Computed values

With ωB97M-V//r2SCAN+rVV10, we obtain for the reaction ScI2* + F* → Sc vacancy + ScFI2(g) at a top Sc atom (originally bonded to 5 F) on fivefold site of ScF3(100) (A = 1.62 nm² per surface cell) (remark: not checked against measurements; a state may be metastable; includes a rearrangement of the surface; the vacancy's form may be peculiar to r2SCAN+rVV10) an energy required for desorption of the etch product of 5.82 eV.